compound & case & theory & remark & Ti 2p3/2 binding energy shift relative to the substrate peak [eV] \\
\hline
bare TiN(100) & surface Ti atom (bonded to 5 N, and to Cl of the adsorbate; level with the adsorbate-free surface's top heavy atom; one of 4 alike) beside intact adsorbed SnCl4, coverage 0.86 per nm² & RPBE ΔSCF on r2SCAN+rVV10 geometries & its lab check passed, but had no case like this & 0.23 \\